Calculated properties

NaLuCo₄O₈ (space group F4̄3m) by rSCAN (remark: doubtful) -> hole mass (harmonic mean over directions) 6.080 m_e
C₁₄H₈N₂Se₃ (space group Pca2₁) by rVV10 (remark: doubtful) -> hole mass (harmonic mean over directions) 4.112 m_e